Simulation summary

r2SCAN meta-GGA gives NiAuSn4 [P21/c] a mean Bader effective charge QB of Ni of -0.65 e, a mean Bader effective charge QB of Au of -0.83 e and a mean Bader effective charge QB of Sn of 0.37 e.

r2SCAN+rVV10 predicts that C12H7Br2N [P21] has an average electron effective mass of 8.40 m_e.